Computed values

| formula | system | functional | remark | result |
|---|---|---|---|---|
| reconstructed bare m-HfO₂ (001), with O swapped for 2 Cl at 0.9 nm⁻² | recoil ejection of HfCl from the surface, kick along the outward normal to the group HfCl as a whole, which has 4 Hf-O bonds to the surface and whose Hf lies 1.77 Å below the highest atom, 1.06 nm² cell at 0 K, one trajectory after a recoil of 20.65 eV | r2SCAN molecular dynamics | may be off, as the trajectory didn't conserve energy well | net potential-energy increase ΔE_p after 13.51 fs 1.78 eV; net potential-energy increase ΔE_p after 26.5 fs 3.71 eV; net potential-energy increase ΔE_p after 39.99 fs 5.68 eV; net potential-energy increase ΔE_p after 53.78 fs 7.91 eV; net potential-energy increase ΔE_p after 73.38 fs 9.97 eV; net potential-energy increase ΔE_p after 93.4 fs 10.90 eV |
| TiN(100) surface without adsorbates | one impact of a neutral 35 eV Ar atom, incident along the normal, aimed at a point 0.1 Å from the highest Ti atom, on a line that passes 0.10 Å from Ti 0.2 Å below the top and 0.10 Å from N 2.2 Å below the top, slab at 0 K, depths below the host's highest atom, negative above it | r2SCAN molecular dynamics | one trajectory, not a mean | net potential-energy increase ΔE_p after 37.7 fs 16.13 eV; net potential-energy increase ΔE_p after 55.4 fs 18.98 eV; net potential-energy increase ΔE_p after 71.8 fs 20.69 eV; net potential-energy increase ΔE_p after 88.1 fs 17.62 eV; net potential-energy increase ΔE_p after 104.8 fs 14.87 eV; net potential-energy increase ΔE_p after 119.7 fs 10.58 eV |
| Si(100)-(2×1), with one H on each dimer atom | one impact of a neutral 50 eV Ar atom, incident along the normal, aimed at a point 0.1 Å from the middle of the widest gap between the top atoms, on a line that passes 1.91 Å from Si 1.2 Å below the top and 0.15 Å from Si 2.5 Å below the top, slab at 0 K, depths below the host's highest atom, negative above it | r2SCAN molecular dynamics | one trajectory, not a mean | net potential-energy increase ΔE_p after 0.8 fs -0.02 eV; net potential-energy increase ΔE_p after 5 fs 0.03 eV; net potential-energy increase ΔE_p after 9.2 fs 0.19 eV; net potential-energy increase ΔE_p after 13.4 fs 0.77 eV; net potential-energy increase ΔE_p after 17.6 fs 2.84 eV; net potential-energy increase ΔE_p after 22 fs 8.24 eV |
| reconstructed β-Si₃N₄(0001) surface, free of adsorbates | one impact of a neutral 25 eV H atom, incident along the normal, on a line that passes 1.78 Å from N 0.8 Å below the top and 0.46 Å from Si 1.9 Å below the top, slab at 0 K, depths below the host's highest atom, negative above it | r2SCAN molecular dynamics | one trajectory, not a mean | net potential-energy increase ΔE_p after 0.1 fs -0.06 eV; net potential-energy increase ΔE_p after 1 fs -0.09 eV; net potential-energy increase ΔE_p after 1.9 fs 0.02 eV; net potential-energy increase ΔE_p after 2.9 fs 0.78 eV; net potential-energy increase ΔE_p after 3.8 fs 8.66 eV; net potential-energy increase ΔE_p after 4.4 fs 16.57 eV |